Calculated properties

Task: estimate the DD-PBE0 result for the H2O/2OH defect from one additional water molecule in reduced-density a-InGaZnO4 (5.53 g/cm³) (EF = Ec, gaseous water as reference) (remark: a learned potential made the glass; not checked against measurements, and a related check on crystals missed; without dispersion).
Answer: spread (standard deviation) of the formation energy across near-void sites, charge state 0, dissociated into two hydroxyls 0.37 eV

Task: estimate the hybrid DFT (HSE06) result for an interstitial O2 molecule in amorphous Ga-Zn oxide (Ga:Zn = 2:1) (Fermi level at the conduction band minimum, against O2 gas) (remark: a learned potential made the glass; not checked against measurements, and a related check on crystals missed; without dispersion).
Answer: std. dev. of E_form over sites bordering voids at charge 0 0.35 eV, std. dev. of E_form over sites bordering voids at charge -1 0.32 eV and std. dev. of E_form over sites bordering voids at charge -2 0.49 eV